LiTlS (space group P4/nmm, No. 129), nitrogen at the sulfur position (N_S); r2SCAN+rVV10 with HSE06 band edges; free-to-bound emission linewidth at 300 K (electron capture in charge state 0) 0.38 eV
La4IrIn (space group C2/c, No. 15); DFT-r2SCAN; principal EFG component Vzz at the Ir site 40.5 ×10²¹ V/m²; ηQ(Ir) 0.24; Ir quadrupolar coupling magnitude 798 MHz; Ir NQR frequency ν_NQR (highest line) 403 MHz
TaWMn4 (space group P-3m1, No. 164); r2SCAN + spin-orbit coupling; mL(Ta) with the spin axis along [−0.13 −0.26 1] 0.003 Bohr magnetons; mL(W) with the spin axis along [−0.13 −0.26 1] -0.019 Bohr magnetons; mL(Ta) with the spin axis along [0.50 1 0.08] 0.003 Bohr magnetons; mL(W) with the spin axis along [0.50 1 0.08] -0.014 Bohr magnetons
La20Fe8C12Te7 (space group Fm-3m, No. 225); DFT-r2SCAN; NN Fe–C separation 1.97 angstrom; NN La–C separation 2.52 angstrom; NN La–Te separation 3.41 angstrom
Sr2Ti2O5 (space group Pbam, No. 55); DFT-HSE06; max abs(m) in Ti atomic spheres 0.63 Bohr magnetons
Cu4Au2Zn (space group I4/mmm, No. 139), 197Au Mössbauer spectroscopy; DFT-r2SCAN; Mössbauer quadrupole splitting of gold 1.79 mm/s; principal EFG component Vzz at the Au site 16.4 ×10²¹ V/m²; ηQ(Au) 0.41
EuRuCdH6 (space group F-43m, No. 216); r2SCAN+U; magnetic Curie temperature 11 K; molecular-field ordering temperature 14 K; Weiss constant θ 14 K; spin wave (SW) bandwidth WSW 1.5 meV; spin wave stiffness parameter Dsw 4.4 meV Å²
V5Ga2C3 (space group R-3m, No. 166); DFT-r2SCAN; lowest plasmon energy ħω_pl 13.56 eV; width of the hyperbolic region 0.00 eV
BaPtCuAl (space group R3m); DFT-r2SCAN; principal EFG component Vzz at the Pt site 27.7 ×10²¹ V/m²; ηQ(Pt) 0.00
Ca2PbOsO6 (space group R3, No. 146), 189Os Mössbauer spectroscopy; DFT-r2SCAN; Os Mössbauer quadrupole coupling constant e²qQ 2.06 mm/s; principal EFG component Vzz at the Os site 2.89 ×10²¹ V/m²; ηQ(Os) 0.00
CsCaIrCl6 (space group P312), 193Ir Mössbauer spectrum; r2SCAN+rVV10; Mössbauer quadrupole splitting of iridium 0.06 mm/s; principal EFG component Vzz at the Ir site 0.40 ×10²¹ V/m²; ηQ(Ir) 0.00
ordered Hg0.75Cd0.25S (space group Pmn2_1, No. 31); r2SCAN+rVV10; rms atomic displacement of mercury per Cartesian direction at 298 K 0.197 angstrom; rms atomic displacement of cadmium per Cartesian direction at 298 K 0.152 angstrom; rms atomic displacement of sulfur per Cartesian direction at 298 K 0.144 angstrom